Calculated properties

Crystal, Case, Method, Remark, Shortest distance from N to F [Å], Mean change in the bond vectors far from the dopants [Å]
"slab model of the tetragonal HfO2 (101) surface (P42/nmc, free-standing, 6 cation layers)", "indexed on a 3.6 × 3.6 × 5.2 Å cell, bare, doped with 1 N for O and 1 F for O per 45 Å² cell, dopants in the middle layers", r²SCAN+rVV10, not checked against measurements; the doped film is only metastable, 4.29, 0.01